An Al substitutional on Si in MoCaSiO5 (No. 15) (substitution level 1/4) was studied in r²SCAN+D3(BJ)-ATM (remark: doubtful: it includes the strain energy of another functional's geometry), where its substitution energy E_sub equals -0.12 eV.
Within AM05, a (100)-oriented surface of K3OBr (No. 127) (10.9 Å slab) (remark: doubtful: it includes the strain energy of another functional's geometry) is found to have a specific surface energy of 0.30 J/m^2.
Within DFT-r2SCAN, a neutral native Rh interstitial in Al3Rh2 (No. 164) (supercell of 30 atoms) is found to have an electronic density of states near the Fermi level (within about 0.4 eV) of 0.369 states/eV per atom.
The (010) surface of FeCo3Pt (P21/m) (5.4 Å film) was studied in EV93, where its E_vac − EF equals 4.11 eV.
A Cr substitutional on Zr in rock salt ZrN (x_Cr = 6.25%) was studied in DFT-PBEsol (remark: doubtful), where its total spin moment per cell equals 2.525 μ_B.
A neutral Sn vacancy (site 1 of 2) in Sn2CdPbTe4 (No. 10) (relative to the pure elements, supercell of 32 atoms) was studied in DFT-r2SCAN (remark: doubtful), where its formation energy E_f equals 0.69 eV.
Ba2CN2I2 (No. 12) was studied in r²SCAN+SOC (remark: doubtful), where its CBM effective mass equals 0.83 m0.
Within DFT-PBEsol, an In substitutional on Ti in geikielite (TiMgO3) (No. 148) (substitution level 1/8) is found to have a total spin moment per cell of 1 μ_B and a highest spin magnetic moment among all atomic sites of 0.134 μ_B.